1. alpha-Al2O3 (space group R-3c), Ca on Al's site next to F on O's site, charge +1, spin 1/2, about C1 symmetry, nucleus: Al with 6 O at 1.80 to 2.17 Å, 2.17 Å from the atom with the most spin: hybrid DFT (HSE06) ²⁷Al quadrupolar coupling constant -6.75 MHz, asymmetry of the EFG tensor 0.71, site spin magnetisation (Voronoi-cell integration) -0.007 electrons, l = 0 projected spin population in the atom's PAW sphere -0.003 electrons, site-projected net spin of p character (PAW sphere) -0.004 electrons, atomic d spin population ρ<sub>d</sub> (PAW sphere) -0.001 electrons
2. AlN, Li<sub>Al</sub>-Si<sub>Al</sub> associate, charge 0, spin 1/2, about C1 symmetry, nucleus: Al with 4 N at 1.87 to 1.91 Å, 1.89 Å from the atom with the most spin, the higher in isotropic coupling's size of 2 such: PBEsol on HSE06 geometries ²⁷Al quadrupolar coupling constant 4.79 MHz, site spin magnetisation (Voronoi-cell integration) -0.001 electrons